DFT results

r²SCAN run on monoclinic Ba2Bi2O2Te3 in No. 12 finished: mean distance from Bi to its nearest neighbour = 2.116 Å